DFT results

Formula	Symmetry	Case	Theory	Result	experiment
cubic Laves phase TiCo₂	-	-	r²SCAN	lowest ω_opt(Γ) (< 0 if imaginary) 14.70 cm^-1	-
Ca₃ZnF₈	Cmmm	-	AM05	lowest ω_opt(Γ) (< 0 if imaginary) -104.6 cm^-1	-
ScPb₂BiO₆	Pmm2	-	MACE-MPA-0+D3(BJ) (machine-learned potential)	lowest ω_opt(Γ) (< 0 if imaginary) -71.50 cm^-1	-
wurtzite AlN	P63mc	+2% uniaxial strain along [0001], other dimensions held	GGA-PBEsol	lowest ω_opt(Γ) (< 0 if imaginary) 230.8 cm^-1; relative permittivity εr (electronic contribution, averaged over directions) 4.629; zero-frequency electronic refractive index (directional average) 2.151; extraordinary minus ordinary refractive index 0.060	unstrained AlN (P63mc): electronic permittivity 4.6, refractive index 2.15 (infrared)